Simulation summary

Q: What does harmonic transition-state theory on RPBE//rev-vdW-DF2 give for CCHCHCHC(ads) → CHCHC(ads) + CHC(ads) on O-covered Rh(211), initial O coverage 5.6 atoms nm⁻² (cell cross-section 1.07 nm^2) (remark: the layer rearranges into a higher form than its reference, and a lower one may exist; the search may have missed a lower arrangement of the layer)?
A: The log10 of the forward rate constant in s⁻¹ (200 °C) is -3.6, the log10 of the forward rate constant in s⁻¹ (300 °C) is -0.6, the log10 of the forward rate constant in s⁻¹ (400 °C) is 1.5 and the log10 of the backward rate constant in s⁻¹ (300 °C, per site at unit coverages) is 3.7.

Q: What does harmonic transition-state theory on optB88-vdW//rev-vdW-DF2 give for the reaction Ir(hfac)(a) → Ir(a) + hfac(a) on Ir(100) (hfac: hexafluoroacetylacetonate) (remark: the same calculation in rev-vdW-DF2 missed its lab check on barriers; an earlier saddle may be higher; no saddle was found on the path)?
A: The log10 of the forward rate constant in s⁻¹ (200 °C) is 5.9, the log10 of the forward rate constant in s⁻¹ (300 °C) is 7.3, the log10 of the forward rate constant in s⁻¹ (400 °C) is 8.4 and the log10 of the backward rate constant in s⁻¹ (300 °C, per site at unit coverages) is 5.3.

Q: What does harmonic transition-state theory on optB88-vdW//rev-vdW-DF2 give for CH$_3$OH(ads) → CH$_3$(ads) + OH(ads) on Cp-precovered Ru(0001) (1.3 (Cp) per nm²) (cell cross-section 1.59 nm^2) (remark: the same calculation in rev-vdW-DF2 missed its lab check on clean surfaces' barriers; a structure isn't fully relaxed; a lower path, on which other bonds change too, may exist)?
A: The log10 of the forward rate constant in s⁻¹ (200 °C) is -0.1, the log10 of the forward rate constant in s⁻¹ (300 °C) is 2.5, the log10 of the forward rate constant in s⁻¹ (400 °C) is 4.3, the log10 of the backward rate constant in s⁻¹ (300 °C, per site at unit coverages) is -5.4 and the log10 of the reaction probability per collision from the gas (300 °C, if the layer doesn't block it) is -7.8.

Q: What does harmonic transition-state theory on r²SCAN+rVV10//rev-vdW-DF2 give for the reaction MoCp(CO)2(NO)* + O* → MoCp(CO)(NO)* + CO2* on Mo(110) precovered with 11.4 O per nm² (cell cross-section 1.75 nm^2) (remark: the same calculation in rev-vdW-DF2 missed its lab check on clean surfaces' barriers; the layer rearranges into a higher form than its reference, and a lower one may exist; the layer rearranges into a lower form than its reference; the layer has a lower arrangement that the search missed; may be too fast, as any rise to the separated fragments isn't counted)?
A: The log10 of the forward rate constant in s⁻¹ (200 °C, per site at unit coverages) is -11.2, the log10 of the forward rate constant in s⁻¹ (300 °C, per site at unit coverages) is -6.8 and the log10 of the forward rate constant in s⁻¹ (400 °C, per site at unit coverages) is -3.8.